K2Li3F5 (Amm2) was studied in r2SCAN, where its hull distance equals 58 meV/atom, its E_coh equals 4.10 eV/atom and its density ρ equals 2.47 g cm⁻³.